Calculated properties

CeInCl4 (C2/c) was studied in r2SCAN+U, where its electric field gradient (EFG) V_zz at indium nuclei equals -4.45 ×10²¹ V/m², its quadrupole asymmetry parameter for indium equals 0.20, its In quadrupolar coupling magnitude equals 83.2 MHz and its maximum indium nuclear quadrupole resonance (NQR) frequency equals 13.8 MHz. Within DFT-r2SCAN, La2Pd3As (Fmmm) is found to have a R(450 nm) of 44 %, a R(550 nm) of 45 %, a R(633 nm) of 48 % and a R(650 nm) of 49 %. Within r2SCAN+U, Rb2VF5 (P4/mmm) is found to have a per-atom electron population of the occupied Rb(4p) states of 6.0, a Rb 4p-band center vs. VBM (occupied states) of -10.09 eV, a per-atom electron population of the occupied V(3d) states of 3.0, a V 3d-band center vs. VBM (occupied states) of -2.30 eV, a per-atom electron population of the occupied F(2p) states of 5.7 and a F 2p-band center vs. VBM (occupied states) of -4.48 eV. Within DFT-r2SCAN, Hf3PdAl3Si2 (P-62m) is found to have a free-carrier plasma energy without interband screening of 3.14 eV, a minimum unscreened ħω_p over polarizations of 2.71 eV, a position of the lowest plasmon resonance of 18.10 eV, a percentage of solar radiation absorbed by an opaque slab of 44 %, a daylight transmission at 10 nm thickness of 23 % and a bandwidth of hyperbolic dispersion of 0.00 eV. RbClF4 (C2/c) was studied in DFT-r2SCAN, where its effective electron mass at 3° to the a direction equals 4.0 m₀, its b-axis electron effective mass equals 22 m₀ and its electron effective mass along a direction 3° from the reciprocal axis c* equals 48 m₀. zirconium titanium silver oxide (Zr2TiAgO) (P4/mmm, No. 123) was studied in DFT-r2SCAN, where its R(450 nm) equals 53 %, its R(550 nm) equals 53 %, its R(633 nm) equals 56 % and its R(650 nm) equals 55 %. yttrium zinc telluride (Y7Zn2Te2) (Imm2, No. 44) was studied in DFT-r2SCAN, where its calculated density equals 5.43 g/cc. ScMg3Pd3 intermetallic (R3m, No. 160) was studied in DFT-r2SCAN, where its modulus of rigidity equals 26.1 GPa, its tensile modulus equals 71.1 GPa, its lateral contraction ratio ν equals 0.36, its calculated density equals 5.73 g/cc, its B equals 84.5 GPa and its universal anisotropic index equals 0.49. Within DFT-r2SCAN, NdRh3B2 (P6/mmm) is found to have a mean Bader effective charge Q_B of Nd of 1.56 e, a mean Bader effective charge Q_B of Rh of -0.44 e and a mean Bader effective charge Q_B of B of -0.12 e. Ti3TeCl7 (P3m1) was studied in r2SCAN+U+rVV10, where its width of the fully spin-polarized energy window below the VBM equals 0.79 eV and its conduction band edge splitting ΔE_c between spin channels equals 0.50 eV. HfTiB3 (Cmcm) was studied in DFT-r2SCAN, where its avg. Bader vol. (Hf) equals 13.8 Å^3, its avg. Bader vol. (Ti) equals 8.7 Å^3 and its avg. Bader vol. (B) equals 9.6 Å^3. Within DFT-r2SCAN, LuThPt2 intermetallic (Amm2, No. 38) is found to have an avg. Bader vol. (Lu) of 14.9 Å^3, an avg. Bader vol. (Th) of 21.4 Å^3 and an avg. Bader vol. (Pt) of 27.2 Å^3.